Formula, System, Method, Remark, Shortest C-N distance from the solute [Å], Shortest C-Si distance from the solute [Å], Bader charge of the C solute [e], Voronoi volume of the C solute [Å³]
interstitial C at the Si-terminated CoSi₂(111) ∥ N-terminated WC-prototype TaN(0001) coincidence interface, "ground-state solute site, one solute per 0.86 nm² of interface, lattice-matched at 7:12 surface cells with a 10.9° twist, TaN strained by -2.2% and -2.2%", r²SCAN, "an idealized interface, with no sites tried inside the TaN; a lower structure may exist; the clean interface may be only metastable", 1.40, 1.85, -1.14, 8.0